Simulation summary

| Crystal | Symmetry | System | Functional | Remark | Result |
|---|---|---|---|---|---|
| reaction Rh(C2H4)2(Cp)* → Rh(cyclo[CCHCHCHCH])(C2H4)2* + H* on Rh(211) precovered with 7.3 CO per nm² | - | lateral cell area: 1.78 nm² | optB88-vdW//rev-vdW-DF2 | the same calculation in rev-vdW-DF2 missed its lab check on clean surfaces' barriers; the clean surface was searched harder than the layer; the clean surface's value is doubtful | coverage-induced shift of the transition-state energy from its clean-surface value, both relative to the gas phase 1.45 eV |
| amorphous In-Ga-Zn oxide (In:Ga:Zn = 3:2:1) | - | O atom (neighbours Ga at 1.83 Å (which has 4 O), In at 2.07 Å (5 O), In at 2.17 Å (6 O)), defect-free, quenched sample 1, 1 eV broadening, energy scale calibrated to ZnO's measured peak | LAK with a full core hole on r2SCAN geometries | not checked against measurements; a learned potential made the glass | O K-edge XANES peak height (absolute cross section, peak 1 of 4) 1.04 Mb; O K-edge XANES peak height (absolute cross section, 2nd of 4 peaks) 0.70 Mb; photoabsorption cross-section σ at the 3rd of 4 O K-edge peaks 0.47 Mb; photoabsorption cross-section σ at O K-edge peak 4 of 4 0.40 Mb |
| extra Pt atom in organosilicate glass (SiCOH), CH$_{2}$ bridge fraction 25% | - | charge: 0, configurational average over supercells | r²SCAN | the glass is a bond-switching model | Bader atomic charge of Pt at the migration starting point -0.55 e; total spin magnetic moment at the initial NEB endpoint 0.0 μB; d$_{min}$(Pt–X), X = any atom, migration initial state 2.00 Å; strain energy of the amorphous host at the initial state of the hop 3.95 eV |
| a-In-Ga-Zn-O (In:Ga:Zn = 1:3:6) containing an H_i defect | - | average over samples | HSE06 (relaxed in HSE06) + transition-state theory with r2SCAN prefactors | a learned potential made the glass; the activation energy is too high, to judge by measurements | log10 D (cm²/s) at 100 °C, q = +1 -16.3 |
| non-crystalline In-Ga oxide of metal composition In:Ga = 2:1 | - | O atom (bonded to 2 In and 1 Ga; 3.77 Å from the defect) at an O vacancy holding one H (charge +1; as H on metal; the missing O was bonded to 4 In; nearest metals In at 2.0 Å, In at 2.2 Å, In at 2.3 Å, In at 2.6 Å and In at 3.6 Å) | LAK on r2SCAN geometries | such values missed their lab check; a learned potential made the glass | nuclear quadrupole coupling constant C_Q of ¹⁷O -3.13 MHz |
| Ga-doped antipolar orthorhombic Pbca ZrO$_{2}$ with 6.25% Ga on the cation sites and 1.56% charge-compensating O vacancies on the O sites | - | film constrained in plane to the (001) net of the polar phase, biaxially strained by +1%, own lowest-energy orientation, alloy modeled by one Zr$_{30}$Ga$_{2}$O$_{63}$ SQS | GGA-PBEsol | not checked against measurements | total energy difference with respect to the Pca2_1 ferroelectric film 3.2 meV per formula unit |
| clean Ge(100)-p(2×2) with buckled dimers | - | band of the Hf-N stretch of N bonded to two C and Hf (one mode per cell) at the reacting site after the step Hf(NEtMe)4 → Hf(NEtMe)3* + NEtMe*, A$_{cell}$ = 1.3 nm² | GGA-PBEsol | another conformer than in r2SCAN+rVV10; the product may have lower forms | average length of the bonds undergoing the stretching vibration 2.026 Å |
| ScCp2Cl adsorbed on Al/Sc-terminated Al3Sc(111) precovered with 6.9 CH3 per nm² | - | lateral cell area: 2.03 nm² | rev-vdW-DF2 | - | q$_{Bader}$(ads) -0.08 e; work function change upon adsorption, ΔΦ 0.18 eV; upper end of the adsorbate's harmonic vibrational spectrum 3160 1/cm |
| hexagonal La$_{2}$O$_{3}$ | - | substitutional Hf on the La site (Hf$_\text{La}$), spin-polarized, total moment 1 μB at charge state 0 and 0 μB at charge state -1, not the lowest-energy structure but a metastable one at charge state 0 | r²SCAN | one charge is never the lowest (negative U); the host also self-traps holes; such values missed their lab check | photoluminescence linewidth at 0 K for recombination of a valence-band hole with the defect in charge state -1 0.42 eV |
| a-InGaZnO (In:Ga:Zn = 1:2:1) | - | O atom (bonded to 1 Ga and 3 Zn; 3.23 Å from the defect) at interstitial H (charge +1; as a hydroxyl; nearest metals Zn at 2.2 Å, Zn at 2.6 Å, Ga at 2.7 Å, Ga at 2.8 Å and In at 2.9 Å) | LAK on r2SCAN geometries | such values missed their lab check; a learned potential made the glass; the sign means little, as η is near 1 | nuclear quadrupole coupling constant C_Q of ¹⁷O -1.64 MHz |
| sapphire (Al$_{2}$O$_{3}$) | - | substitutional Ga on the Al site paired with substitutional Cl on the O site (Ga$_\text{Al}$–Cl$_\text{O}$), charge +2, spin 1/2, about C1 symmetry, nucleus: Ga with 4 O at 1.80 to 2.11 Å and 1 Cl at 2.33 Å, part of the defect, 2.63 Å from the atom with the most spin | PBEsol on HSE06 geometries | - | ⁶⁹Ga quadrupolar coupling constant C$_{Q}$ 44.9 MHz; Voronoi atomic spin population ρ 0.001 electrons |
| Nb$_{2}$N | P-31m | substitutional In on the N site (In$_\text{N}$), energetically preferred site among the inequivalent ones | optB86b-vdW on r2SCAN geometries | not checked against measurements | heat of solution of indium (references: bulk In, N$_{2}$) 9.53 eV |